Crystal  System  Method  Remark  Isotropic ⁶⁷Zn hyperfine coupling [MHz]  Principal ⁶⁷Zn hyperfine value (smallest in size) [MHz]  Principal ⁶⁷Zn hyperfine value (middle in size) [MHz]  Principal ⁶⁷Zn hyperfine value (largest in size) [MHz]
a-InGaZnO (In:Ga:Zn = 1:3:2)  Zn atom (neighbours O at 1.90, 1.95 and 2.09 Å; nearest metal Zn at 2.82 Å; 1.38 Å from the defect) at an O vacancy with one H 3.6 Å away (charge 0; as H on metal; the missing O was bonded to 1 Ga and 3 Zn; the metals nearest to the vacant site are Zn at 1.4 Å, Ga at 1.8 Å, Ga at 3.2 Å, Zn at 3.4 Å and Ga at 3.6 Å)  r²SCAN  not checked against measurements; a learned potential made the glass; the isotropic part lacks core polarization; this form is never the stable one in HSE06  152  144  146  166